ωB97M-V/SMD//B3LYP-D4 with no outer waters gives [Co(H₂NSO₃)(H₂O)₅]⁺(aq) (octahedral, quartet, ligand bound by 1 amide N; ligand, in any protonation state: sulfamate) a Wiberg bond order from Co to the ligand's amide N of 0.17, a lowest Co–OH2 Wiberg bond index of 0.16 and a highest Wiberg bond index (WBI) between Co and a coordinated water molecule of 0.17.